Computed values

thermal ALD of IrAl on Al/Ir-terminated IrAl(110) from IrCp(CO)2, then AlCl3, then H2, doses: 10 Pa for 2 s then 100 Pa for 10 s then 100 Pa for 10 s, with 5 s purges by a mean-field microkinetic model on optB88-vdW//rev-vdW-DF2 (worse than guessing on published processes) (remark: this model missed its lab check; the model has no sink for the precursor's carbon, so any that stays limits growth; self-limited growth, off the film's composition) -> net Al GPC at 200 °C 0.00 atoms/nm², net Ir GPC at 200 °C 3.0 atoms/nm², net Al GPC at 300 °C 1.1 atoms/nm², net Ir GPC at 300 °C 3.5 atoms/nm²
thermal ALD of RhAl on Al/Rh-terminated RhAl(110) from Rh(acac)3, then Al(N(CH3)2)3, then H2, doses: 10 Pa for 2 s then 100 Pa for 10 s then 100 Pa for 10 s, with 5 s purges, acac: acetylacetonate by a mean-field microkinetic model on RPBE//rev-vdW-DF2 (worse than guessing on published processes) (remark: this model missed its lab check; the model has no sink for the precursor's carbon, so any that stays limits growth; no growth of RhAl, with solid AlN favoured; that may be false, as this functional puts deposition too far uphill) -> net Al GPC at 200 °C 0.00 atoms/nm², net Rh GPC at 200 °C 0.00 atoms/nm²
RuAl growth by thermal ALD on aluminum-terminated RuAl(100) from ruthenium acetylacetonate, Ru(acac)3, then Al(CH₃)₃ and finally H₂, doses: 10 Pa for 2 s then 100 Pa for 10 s then 100 Pa for 10 s, with 5 s purges, acac: acetylacetonate by a mean-field microkinetic model on RPBE//rev-vdW-DF2 (worse than guessing on published processes) (remark: this model missed its lab check; the model has no sink for the precursor's carbon, so any that stays limits growth; saturation is unsure, as dense layers rebuild the surface; no growth of RuAl; that may be false, as this functional puts deposition too far uphill; the co-reactant alone keeps depositing its own metal; not yet steady) -> net Al GPC at 400 °C 0.12 atoms/nm², net Ru GPC at 400 °C 0.00 atoms/nm²